* Ge(100)-(2×1) with every dimer capped by one OH and one H, the OH groups aligned on one side of the row, surface Ge atom (bonded to O and 2 Ge, and to O of the adsorbate; 1.6 Å below the adsorbate-free surface's top heavy atom) beside reacted N2O (split into N2 (with no bond to the surface) and O (on Ge)), adsorption density 0.78 nm⁻²: PBEsol ΔSCF on r2SCAN+rVV10 geometries (remark: a 3p hole stands in for the 3d one; other products may be lower) Ge 3d5/2 core ionization energy (relative to the vacuum level of the surface with no adsorbate, calibrated using one experimental peak) 34.73 eV, E_B(Ge 3d5/2) − E_B(substrate Ge 3d5/2) 0.86 eV
* gallium phosphide, Ir replacing Ga, spin state with total moment 1 μB for defect charge +1 and 0 μB for defect charge 0: DD-r2SCAN (remark: the spin is unsure; a lower electronic state was found; such values missed their lab check) vertical emission energy for radiative electron capture at charge state +1 1.39 eV, E_opt (vertical), electron photoionization to the conduction band from charge 0 1.88 eV, vertical photoluminescence energy for hole capture at charge 0 0.47 eV, vertical photoionisation energy for hole release from charge state +1 0.96 eV
* amorphous TeO2, reaction Te-O + H2O → Te-OH + H-O of one molecule with one Te-O bond, at one 2.13 Å bond picked for a low transition state, with the attacked Te bonded to 4 O, and the leaving O to 2 Te at an angle of 112° to the bond: PBE0-D3(BJ) on r2SCAN+rVV10 geometries (remark: barely checked against measurements; a learned potential made the glass; other bonds change too; probably about 0.2 eV too low, to judge by coupled cluster on molecules; includes the molecule's move from another atom, where it may react more easily; a higher saddle may lie on the way) activation energy relative to the molecule's lowest-energy state next to the bond 0.67 eV
* amorphous indium gallium zinc oxide with an atomic ratio of In:Ga:Zn = 4:1:1, O atom (neighbours Ga at 1.83 Å (which has 4 O), Zn at 1.95 Å (4 O), In at 2.08 Å (6 O); 1.52 Å from the defect) at an O vacancy (charge +2; the missing O was bonded to 2 In and 1 Ga; nearest metals Ga at 2.2 Å, In at 2.3 Å, In at 2.4 Å, Zn at 3.0 Å and In at 3.0 Å), convolved with a 1 eV broadening function, energies calibrated on the observed peak of ZnO: r2SCAN with a full core hole (remark: such values missed their lab check; a learned potential made the glass; includes a lasting rearrangement of the glass) O K-edge absorption onset at a cross section of 0.25 Mb 532.19 eV, O K-edge absorption centroid position in the 528–548 eV window 538.76 eV, position of the 1st of 4 absorption peaks at the O K edge 534.3 eV, O K-edge XAS peak position (peak 2 of 4) 536.1 eV, hν at O K-edge XAS peak 3 of 4 541.5 eV, energy of the 4th of 4 peaks in the oxygen K-edge X-ray absorption spectrum 546.6 eV